Simulation summary

Compound  Space group  System  Functional  Result
CsBrF2  R-3m  -  r²SCAN  volume 31 Å3/atom
CaRhAl4Si2  P4/mmm  using the SrRhAl4Si2 cell parameters  PBEsol+DMFT  long-time d-shell moment in the paramagnet (maximum over sites) 0.041 Bohr magnetons; largest instantaneous d-shell magnetic moment 1.071 Bohr magnetons; mass enhancement m*/m 1.005
SnSiGe2  P-4m2  -  PBEsol on HSE06 bands+SOC  hole mobility in the ab plane at 300 K 3394 cm2/V·s; mean in-plane hole mobility at 300 K (plane of strain) 3394 cm2/V·s
Cs2I2S5O  Cm  -  r²SCAN  volume 32 Å3/atom